Formula, Symmetry, Case, Theory, Remark, Result
a-In-Ga-O (cation ratio In:Ga = 1:5), -, "Ga atom (bonded to 5 O at 1.86 to 2.17 Å), pristine, quenched model 4", r2SCAN with semicore states, such values missed their lab check; a learned potential made the glass, gallium-71 quadrupolar coupling C_Q 37.1 MHz
Si-N bond scission by aqueous HF in Si(NH₂)(OH)₂-N(SiH₃)₂ (a model cluster for Si3N4), -, "3 extra explicit H2O, [etchant] = 1 M, associative pathway", PBE0-D3(BJ)/SMD//B3LYP-D4, "this method missed its lab check; in ωB97M-V/SMD it lies below a neighboring minimum, so is no barrier from that side", "relative Gibbs energy of the third transition state (hydrogen transfer, 25 °C, separated reactants = 0) 35.8 kJ mol⁻¹"
2H-aluminum nitride, -, "hydrogen at an interstitial site neighboring aluminum-site germanium, charge -1, spin 1/2, about Cs symmetry, nucleus: Al with 4 N at 1.84 to 1.91 Å, 3.3 Å from the atom with the most spin, mean of 2 alike", DD-PBE0 on HSE06 geometries, this charge is never the stable one, e²qQ/h of ²⁷Al -4.98 MHz; atomic spin population (Voronoi partitioning) 0.003 electrons
single B atom inserted into amorphous WN, -, "one cell, ground-state site, nearest neighbors W at 2.05, 2.13, 2.29, 2.30, 2.38 and 2.52 Å, without ZPE correction", DFT-r2SCAN, "not checked against measurements; a most stable site has a host atom moved to another place, and a lower one may have been missed; a learned potential made the glass", "solution energy at the most stable site per atom, relative to α-rhombohedral B -0.35 eV"
single interstitial Sb atom in a-Si₃N₄, -, "total charge 0, sample mean over the set of cells", DFT-r2SCAN, a learned potential made the glass, Bader charge of Sb at the migration saddle point 0.73 e
monoclinic hafnium oxide, P2₁/c, "hafnium-site silicon neighboring oxygen-site fluorine, charge 0, spin 1/2, on the O site with 3 Hf at a mean 2.08 Å, about C1 symmetry, nucleus: O with 1 Si at 1.72 Å and 2 Hf at 2.12 to 2.13 Å, 1.72 Å from the atom with the most spin", PBEsol on HSE06 geometries, -, ¹⁷O A_iso -31.8 MHz; ¹⁷O dipolar hyperfine coupling T (A∥ = a_iso + 2T) -7.68 MHz; atomic spin population (Voronoi partitioning) 0.050 electrons
wurtzite gallium nitride, P6₃mc, "fluorine at an interstitial site neighboring gallium-site manganese, charge -1, spin 2, about Cs symmetry, nucleus: N with 1 Mn at 1.95 Å and 3 Ga at 1.95 to 1.96 Å, 1.95 Å from the atom with the most spin", DFT-HSE06, -, p-orbital spin population in the atom's PAW sphere -0.027 electrons
"amorphous mixed oxide of indium, gallium and zinc in the atomic proportions 3:2:1", -, "In atom (bonded to 6 O at 2.09 to 2.56 Å), pristine, quenched model 5", r2SCAN with semicore states, "such values missed their lab check, which had only other elements; a learned potential made the glass", ¹¹⁵In quadrupolar coupling constant C_Q -224 MHz
C, Fd-3m, "Cl on C's site, net spin 1 μB at charge +2 and 2 μB at charge +1", DFT-r2SCAN, the spin is unsure; such values missed their lab check, "relaxation energy in charge state +2, from the equilibrium geometry of charge state +1 0.46 eV; SHR in charge state +2, from the geometry of charge state +1 6.0; effective mode energy in charge state +2, one-dimensional +2/+1 configuration coordinate 76 meV; relaxation energy in charge state +1, from the equilibrium geometry of charge state +2 0.54 eV; SHR in charge state +1, from the geometry of charge state +2 7.5; effective mode energy in charge state +1, one-dimensional +2/+1 configuration coordinate 72 meV"
"amorphous mixed oxide of indium, gallium and zinc in the atomic proportions 5:1:6", -, "O atom (bonded to 3 In at 2.11 to 2.20 Å), pristine, quenched model 6", r2SCAN with semicore states, such values missed their lab check; a learned potential made the glass, ¹⁷O QCC (C_Q) 3.69 MHz
gaseous AsPhCl2, -, name: dichloro(phenyl)arsine, binary-encounter-Bethe (BEB) theory on Hartree-Fock orbitals with an ωB97M-V threshold, this method missed its lab check, σ_max (total electron-impact ionization) 21.5 Å²
CH₃Cl/RuAl(110) with mixed Al/Ru termination, -, -, detailed balance with unit sticking on rev-vdW-DF2, this method missed its lab check on binding energies, base-10 logarithm of the desorption rate constant in s⁻¹ at 200 °C 8.4; base-10 logarithm of the desorption rate constant in s⁻¹ at 300 °C 9.5; base-10 logarithm of the desorption rate constant in s⁻¹ at 400 °C 10.2
SiH₂I₂ adsorbate on tetragonal WSi₂(112) (Si termination) precovered with CH₃ at 4.8 nm⁻², -, surface cell area 1.24 nm², rev-vdW-DF2, -, Bader net charge Q_ads 0.03 e; change in work function due to adsorption -0.13 eV; largest harmonic frequency of the adsorbed species 2199 1/cm
α-AlF3(01-12) at its sixfold site, -, "reaction Al(HCOO)2* + F* + HCOOH(g) → Al(HCOO)3* + HF(g) at a top Al atom (originally bonded to 6 F), 1.92 nm² cell", rev-vdW-DF2//r2SCAN+rVV10, not checked against measurements; a state may be metastable, reaction energy of the ligand's uptake 0.29 eV
"grain-boundary Ar in bcc Mo, S3 (112)[1-10] symmetric tilt boundary", -, one segregated atom for every 0.73 nm² of boundary, DFT-PBEsol, only its sign in r2SCAN was checked against measurements, "Rice-Wang change in cleavage work per impurity atom (negative when embrittling), impurity left in place on cleavage -6.55 eV"
CdTe (F-43m) with Al replacing 6.25% of the Cd atoms (9.0×10²⁰ cm⁻³), -, "regular array of uncharged dopant atoms, r2SCAN+rVV10-optimized cell of the undoped host, spin-orbit effects omitted", DFT-r2SCAN, not checked against measurements, free electrons per dopant 1